Crystal & Space group & Case & Functional & Remark & Result \\
\hline
the reaction RuOF4* → RuF4* + O* on Ru(0001) precovered with 9.8 O per nm² & - & 1.02 nm² cell & r²SCAN+rVV10//rev-vdW-DF2 & the same calculation in rev-vdW-DF2 missed its lab check on clean surfaces' barriers; the layer rearranges into a higher form than its reference, and a lower one may exist & reaction barrier measured from the adsorbed reactant 0.34 eV \\
GaN & F-43m & in tension along [100], other stresses relaxed & r²SCAN & past the first instability in r2SCAN & d$_{min}$(Ga–N) at peak stress (neighbor pairs of the unstrained lattice) 2.2 Å; max. Ga-N interatomic distance at max. stress (zero-strain neighbor list) 2.20 Å \\
Si3Ge (P-4m2) with Bi on 0.521% of the Si sites (1.9×10²⁰ cm⁻³) & - & ordered alloy, periodic array of neutral dopants, site beside 2 Si and 2 Ge, at the undoped r2SCAN lattice, site symmetry mm2, no spin-orbit coupling & LAK on r²SCAN geometries & the same calculation in HSE06 missed its lab check; another form is close in energy, and other methods may prefer it & c-axis electron conductivity mass of the pristine host under equivalent rigid-band n-type doping 0.315 m₀; basal-plane (⊥ c) electron conductivity mass of the pristine host under equivalent rigid-band n-type doping 0.557 m₀ \\
α-AlF3(11-20) & - & reaction Al(C2H5)* + F* + Zn(C2H5)2(g) → Al(C2H5)2* + ZnF(C2H5)(g) at a top Al atom (originally bonded to 5 F), 1.39 nm² cell & r²SCAN+rVV10 & not checked against measurements; a state may be metastable & energy of reaction for ligand uptake 2.15 eV \\
gaseous CoCp(C2Me2)(CO) & - & name: (2-butyne)(carbonyl)(cyclopentadienyl)cobalt & ωB97M-V//ωB97X-D3(BJ) & - & cation relaxation energy (E$_{relaxed}$ − E$_{neutral}$ geometry) -0.65 eV \\
a-In–Ga–Zn–O with cation ratio In:Ga:Zn = 1:3:6 & - & Ga atom (bonded to 4 O at 1.80 to 1.88 Å), non-defective cell, melt-quench realization 8 & LAK on r²SCAN geometries & such values missed their lab check; a learned potential made the glass & ⁷¹Ga quadrupolar coupling constant C_Q -15.6 MHz \\
otherwise H-covered 4H-SiC(11-20) & - & reaction AlCl3(g) → AlCl2* + Cl* (dissociative adsorption; AlCl2 goes to the C atom and Cl to the Si atom) at two bonded surface atoms (bare Si and bare C), 1.07 nm² cell & RPBE//r²SCAN+rVV10 & not checked against measurements & reaction energy ΔE (separated reactants → product) -1.60 eV \\
Co substituting for Al at the coincidence interface of RuAl(110) with Si-terminated 3C-SiC(111) & - & substituting on the most open Al site, one solute atom per 1.64 nm², matched at 13:20 surface cells, rotated by 16.1°, SiC strained by 0.8% and -1.3% & r²SCAN & not checked against measurements; an idealized interface, with no sites tried inside the SiC & impurity segregation energy with respect to a substitutional lattice site in bulk RuAl (negative if bound) -0.06 eV \\